Simulation summary

- Cs4Au2AsBi (Amm2), neutral Va_As center, calculated in a cell of 32 atoms: r²SCAN+D3(BJ) (remark: doubtful) total magnetization of the cell 1 Bohr magnetons
- disodium hexafluorozirconate (P-31m), neutral Zr_i center, calculated in a cell of 27 atoms: GAM total magnetization of the cell 2 Bohr magnetons, maximum local spin moment 0.819 Bohr magnetons
- double perovskite Ba2YSbO6, Ti_Y center, 1 in every 4 substituted: GAM total magnetization of the cell 0.999 Bohr magnetons, maximum local spin moment 0.902 Bohr magnetons
- NbVO5 (Pnma), Ru_V center, 1 in every 4 substituted: DFT-r2SCAN total magnetization of the cell 1 Bohr magnetons, maximum local spin moment 0.456 Bohr magnetons
- Cd3Sn3WO12 (R3), neutral Cd_Sn center, calculated in a cell of 38 atoms: r²SCAN+D3(BJ) total magnetization of the cell 2 Bohr magnetons, maximum local spin moment 0.353 Bohr magnetons
- CuTi2Te4 (I41/amd), Ag_Cu center, 1 in every 4 substituted: HISS (remark: doubtful: the cells may be in different spin or electronic states, so their differences needn't come from the stated change) total magnetization of the cell 4.773 Bohr magnetons, maximum local spin moment 0.972 Bohr magnetons
- Ge4Si3C3 (Cm), neutral Ge vacancy (next to 1 C), 30-atom cell: DFT-r2SCAN (remark: doubtful: the moment doesn't fit the electron count, so bands are partly filled on this k-mesh) total magnetization of the cell 0.667 Bohr magnetons, maximum local spin moment 0.308 Bohr magnetons
- HfSn3O8 (Immm), neutral Va_Sn center (site 2 of 2), calculated in a cell of 24 atoms: DFT-PBEsol total magnetization of the cell 4 Bohr magnetons, maximum local spin moment 0.794 Bohr magnetons
- MgCd2Hg2Te5 (Cm), Sb substituting for Cd (site 2 of 2), 1 in 6: r²SCAN+D4 (remark: doubtful: the moment doesn't fit the electron count, so bands are partly filled on this k-mesh) total magnetization of the cell 0.778 Bohr magnetons, maximum local spin moment 0.283 Bohr magnetons
- orthorhombic beryllium silicon nitride (Pna21), Rh_Si center, 1 in every 8 substituted: DFT-r2SCAN total magnetization of the cell 1 Bohr magnetons, maximum local spin moment 0.437 Bohr magnetons
- PdF4 (I41md), Au substituting for Pd, 1 in 8: r²SCAN+D3(BJ)-ATM total magnetization of the cell 1 Bohr magnetons, maximum local spin moment 0.394 Bohr magnetons
- zinc telluride (P6422), Fe_Zn center, 1 in every 12 substituted: DFT-r2SCAN total magnetization of the cell 4 Bohr magnetons, maximum local spin moment 3.455 Bohr magnetons
- ordered Sc0.125Ga0.125Al0.75N (Pm), neutral Va_Al center (site 5 of 6), calculated in a cell of 32 atoms: DFT-PBEsol (remark: doubtful: the moment doesn't fit the electron count, so bands are partly filled on this k-mesh) total magnetization of the cell 2.75 Bohr magnetons, maximum local spin moment 0.537 Bohr magnetons
- CsCdVCl6 (P312), neutral Xe interstitial, 27-atom cell: DFT (LDA) total magnetization of the cell 6 Bohr magnetons, maximum local spin moment 1.769 Bohr magnetons
- InAl3PAs3 (R3m), Ti substituting for In, 1 in 4: DFT-r2SCAN total magnetization of the cell 1 Bohr magnetons, maximum local spin moment 0.772 Bohr magnetons
- Ba3HfTi2O9 (P-3m1), Ga_Ti center, 1 in every 6 substituted: DFT-r2SCAN (remark: doubtful) total magnetization of the cell 1 Bohr magnetons